First-principles data

Hg₅MgS₂Te₄ (P3m1, No. 156), (0001) biaxial strain, ε = +2.4% | DFT-PBEsol | mean atomic volume 32 Å3/atom
Co₄Ir₃Ru (C2/m, No. 12), 120° spiral spin structure | SOGGA (remark: doubtful) | relative energy vs. the run started with all spins parallel 68.98 meV per Co atom
Mn₄TaTi₃ (Fmmm, No. 69) | DFT-HSE06 | DOS near E_F (about ±0.4 eV) 0.922 states/eV per atom
Au₄ScCa₃ (P4/mmm, No. 123), (001) biaxial strain, ε = -1.5% | DFT-r2SCAN | a-axis length 3.473 Å | c lattice constant 14.65 Å | crystallographic density D_x 8.957 g/cm3 | mean nearest-neighbour distance 3.019 Å | minimum first-shell distance around Au 2.892 Å | longest center-to-vertex distance in the Au coordination polyhedron 3.183 Å
Sc₂PSe (Pmmn, No. 59), (001) biaxial strain, ε = +0.75% | DFT-PBEsol | mean atomic volume 19 Å3/atom
NiPtTi₂Si₂ (R3m, No. 160) | DFT-r2SCAN | optical absorption threshold at 10 per micron 1.595 eV | R(589 nm) 54.84 % | refractive index at 589 nm 5.805 | extinction coefficient k at 589 nm 2.259 | refractive index at 193 nm 2.020 | extinction coefficient k at 193 nm 2.389
ScLiK₂Br₆ (I4/m, No. 87) | DFT-r2SCAN | mean atomic volume 30 Å3/atom
Fe2Ni7 (P-62m) | DFT-r2SCAN | a-axis length 6.791 Å | c lattice constant 2.446 Å | crystallographic density D_x 8.882 g/cm3 | mean nearest-neighbour distance 2.391 Å | minimum first-shell distance around Fe 2.362 Å | longest center-to-vertex distance in the Fe coordination polyhedron 2.503 Å
GaAg₂Ca₃ (P4/mmm, No. 123), (100) biaxial strain, ε = +2% | OFR2 | DOS near E_F (about ±0.2 eV) 0.598 states/eV per atom
ZnPt₄Fe (P4/mmm, No. 123) | DFT-PBEsol | mean atomic volume 14 Å3/atom
Mn3NiAl4 (C2/m) | DFT-r2SCAN | mean atomic volume 13 Å3/atom
Pb₂Co₄Y₂La (C2/m, No. 12) | TASK | electron spin polarization in an energy window around E_F -68.19 % | maximum local spin moment 1.701 Bohr magnetons